Computed values

1. α-cristobalite SiO$_2$(101) surface with 4.9 F atoms per nm², Si atom (bonded to 2 N and 2 C) of intact adsorbed SiMe2(NMe2)2, coverage 0.61 per nm²: r²SCAN on r²SCAN+rVV10 geometries Bader effective charge of silicon in the ground state 2.90 e, QTAIM charge of Si in the presence of the core hole, including the hole's charge 2.30 e, Bader electrons gained by the adsorbate upon core-hole creation (overestimates the charge transfer) 0.07
2. H-terminated Si(100)-(2×1) (one H per dimer atom), surface Si atom (bonded to 4 Si, and to Cu of the adsorbate; 1.1 Å below the adsorbate-free surface's top heavy atom) beside the adsorbed product of the step Si-H* + Cu(dmap)2 → Si-Cu(dmap)* + Hdmap (dmap = 1-dimethylamino-2-propoxo), coverage 0.85 per nm²: r²SCAN on r²SCAN+rVV10 geometries (remark: the product may have lower forms) Bader effective charge of silicon in the ground state -0.01 e, QTAIM charge of Si in the presence of the core hole, including the hole's charge -1.32 e
3. hydroxylated wurtzite ZnO(0001), with 5.6 bridging OH per nm², Si atom (in Cl5Si2; bonded to 3 Cl and Si) of reacted Si2Cl6 (split into Cl5Si2 (on O) and Cl (on Zn)), coverage 0.92 per nm²: r²SCAN on r²SCAN+rVV10 geometries (remark: the slab has an unscreened polarization field; other products may be lower) Bader effective charge of silicon in the ground state 1.88 e, QTAIM charge of Si in the presence of the core hole, including the hole's charge 1.32 e, Bader electrons gained by the adsorbate upon core-hole creation (overestimates the charge transfer) 0.18
4. bare C54-TiSi2(001), surface Si atom (bonded to 2 Si and 4 Ti, and to C of the adsorbate; 0.2 Å above the adsorbate-free surface's top heavy atom) beside intact adsorbed CH3, coverage 0.64 per nm²: r²SCAN on r²SCAN+rVV10 geometries (remark: the thin slab distorts; the surface is metastable, as it has a lower form) Bader effective charge of silicon in the ground state 0.18 e, QTAIM charge of Si in the presence of the core hole, including the hole's charge -0.52 e
5. clean, dimerized Si$_{0.5}$Ge$_{0.5}$(100) with p(2x2) dimer buckling, surface Si atom (bonded to 2 Si and Ge, and to O of the adsorbate; 0.6 Å below the adsorbate-free surface's top heavy atom) beside intact adsorbed acetylacetone (enol), coverage 0.82 per nm²: r²SCAN on r²SCAN+rVV10 geometries (remark: one random arrangement of the alloy) Bader effective charge of silicon in the ground state 0.73 e, QTAIM charge of Si in the presence of the core hole, including the hole's charge -0.12 e